Computed values

- AlB2-type MgB2 (P6/mmm), (11-20) surface, 4.6 Å film: PBE average distance from each atom to its closest neighbor 1.914 angstrom, slab thickness between the outermost nuclei 3.352 angstrom, shortest interatomic contact 1.604 angstrom